Computed values

formula	case	functional	remark	¹¹⁵In nuclear quadrupole coupling constant (C_Q) [MHz]
amorphous multicomponent oxide with In, Ga and Zn cations in a mole ratio of 1:1:2	In atom (bonded to 5 O at 2.07 to 2.26 Å), pristine, quenched model 6	HSE06 on r²SCAN geometries	such values missed their lab check, which had only other elements; a learned potential made the glass	234
amorphous In-Ga-O with In:Ga = 1:5	In atom (bonded to 5 O; to 6 O without the defect; 3.08 Å from the defect) at interstitial H (charge +1; as a hydroxyl; nearest metals Ga at 2.3 Å, Ga at 2.4 Å, Ga at 2.5 Å, In at 3.1 Å and In at 3.2 Å)	LAK on r²SCAN geometries	such values missed their lab check, which had only other elements; a learned potential made the glass	-352